Computed values

Crystal & Symmetry & Method & Result \\
\hline
YSc$_{2}$Mg$_{8}$ & C2/m & r²SCAN & average Bader volume per Y atom 23.9 Å³; average Bader volume per Sc atom 19.2 Å³; average Bader volume per Mg atom 24.9 Å³ \\
ScTi$_{2}$ZnN & P4/mmm & r²SCAN & average Bader volume per Sc atom 10.8 Å³; average Bader volume per Ti atom 12.3 Å³; average Bader volume per Zn atom 25.5 Å³; average Bader volume per N atom 12.4 Å³ \\
C$_{4}$H$_{6}$K$_{2}$MoO$_{11}$ & P2$_{1}$ & r²SCAN+U+rVV10 & average Bader volume per K atom 19.6 Å³; average Bader volume per Mo atom 8.9 Å³; average Bader volume per H atom 4.1 Å³; average Bader volume per C atom 6.2 Å³; average Bader volume per O atom 15.6 Å³ \\
La(BF$_{4}$)$_{3}$ & P6$_{3}$/m & r²SCAN & average Bader volume per La atom 17.2 Å³; average Bader volume per B atom 1.0 Å³; average Bader volume per F atom 14.9 Å³ \\
strontium pyrovanadate (Sr$_{2}$V$_{2}$O$_{7}$) & P$\bar{1}$ & r²SCAN & average Bader volume per Sr atom 16.7 Å³; average Bader volume per V atom 7.3 Å³; average Bader volume per O atom 15.7 Å³ \\
Hf$_{2}$ZrNi$_{2}$Pd$_{2}$As$_{4}$ & Pm & r²SCAN & average Bader volume per Hf atom 13.8 Å³; average Bader volume per Zr atom 13.5 Å³; average Bader volume per Ni atom 12.7 Å³; average Bader volume per Pd atom 18.4 Å³; average Bader volume per As atom 20.9 Å³ \\
Ca3NiGa3 & C2/m & r²SCAN & average Bader volume per Ca atom 15.5 Å³; average Bader volume per Ni atom 21.3 Å³; average Bader volume per Ga atom 31.0 Å³ \\
CsRbGeOS$_{2}$ & C2/m & r²SCAN+rVV10 & average Bader volume per Cs atom 38.2 Å³; average Bader volume per Rb atom 30.4 Å³; average Bader volume per Ge atom 11.4 Å³; average Bader volume per O atom 19.1 Å³; average Bader volume per S atom 37.8 Å³ \\